Calculated properties

Crystal, Symmetry, Case, Functional, Remark, Substitutional energy [eV]
CuMoO4-III, P-1, "Hf substituting for Cu, 1 in 4", r2SCAN+rVV10, not the ground state; doubtful: it includes the strain energy of another functional's geometry, -8.08
Cs3KS2, P-4m2, "oxygen substituting for sulfur, 1/8 substitution", MACE-MPA-0+D3(BJ) (machine-learned potential), -, 0.21
orthorhombic indium vanadate, -, "scandium substituting for vanadium, 1/6 substitution", HSE06, -, 3.36
Ba2AgZn3, Fmmm, "Au substituting for Ag, 1 in 4", mBEEF, doubtful: it includes the strain energy of another functional's geometry, -0.98
L12 PdCu3, Pm-3m, "Ru substituting for Pd, 1 in 8", LDA, doubtful: it includes the strain energy of another functional's geometry, 1.84
Li3CuCl4, R3m, "bromine substituting for chlorine (site 4 of 4), 1/16 substitution", HSE06, doubtful: it includes the strain energy of another functional's geometry, 0.46
W3MoSe7Te, Pm, "antimony substituting for selenium (site 5 of 7), 1/28 substitution", PET-OMat-S+D3(BJ) (machine-learned potential), -, 1.65
tungstic oxide, P212121, "molybdenum substituting for tungsten, 1/8 substitution", HSE06, doubtful: the cell isn't fully relaxed, 1.01